{"formula": "Ag1 S3 Sr1 Y1", "sg": "Pnma", "xc": "HSE06 hybrid DFT", "calculated lowest direct bandgap [eV]": 2.67, "calculated band gap with SOC [eV]": 2.67}
{"formula": "Ag3 Mn1 S8 Sc3", "sg": "R3̄m", "xc": "HSE06 hybrid DFT", "calculated lowest direct bandgap [eV]": 0.94}
{"formula": "Cl4 F2 Tl2 U1", "sg": "C2/m", "xc": "r2SCAN+rVV10", "calculated lowest direct bandgap [eV]": 1.44, "calculated band gap with SOC [eV]": 1.22}
{"formula": "CaAl2O(BO3)2", "sg": "R32", "xc": "HSE06 hybrid DFT", "calculated lowest direct bandgap [eV]": 6.52, "calculated band gap with SOC [eV]": 6.50}
{"formula": "Ag1 Bi1 F5", "sg": "C2/c", "xc": "HSE06 hybrid DFT", "calculated lowest direct bandgap [eV]": 1.50, "calculated band gap with SOC [eV]": 1.36}
{"formula": "Ag1 F6 Ni1 Y1", "sg": "P3̄1c", "xc": "HSE06 hybrid DFT", "calculated lowest direct bandgap [eV]": 4.86}
{"formula": "Cd1 O6 Re1 Sr2", "sg": "C2/m", "xc": "HSE06 hybrid DFT", "calculated lowest direct bandgap [eV]": 1.48}
{"formula": "Am1 La3 Li2 O12 Sb2", "sg": "P1", "xc": "HSE06 hybrid DFT", "calculated lowest direct bandgap [eV]": 3.49}
{"formula": "Al2 As4 Sr3", "sg": "Pnnm", "xc": "HSE06 hybrid DFT", "calculated lowest direct bandgap [eV]": 1.30, "calculated band gap with SOC [eV]": 1.27}
{"formula": "Ag3 Cl1 O4 S1", "sg": "P4̄3m", "xc": "HSE06 hybrid DFT", "calculated lowest direct bandgap [eV]": 4.37, "calculated band gap with SOC [eV]": 2.77}
{"formula": "Cs2 Se1 Sn1 Te2", "sg": "C2/m", "xc": "r2SCAN+rVV10", "calculated lowest direct bandgap [eV]": 1.74, "calculated band gap with SOC [eV]": 1.63}
{"formula": "I6 La1 Na3", "sg": "C2", "xc": "r2SCAN+rVV10", "calculated lowest direct bandgap [eV]": 3.61, "calculated band gap with SOC [eV]": 3.24}